Computed values

| Compound | Space group | Theory | Remark | Enthalpy of mixing ΔH_mix from the R-3m end members TiNBr and HfNBr [meV/atom] |
|---|---|---|---|---|
| Br4 Hf1 N4 Ti3 | Pm, #6 | LDA | doubtful: it includes the strain energy of another functional's geometry | 13.31 |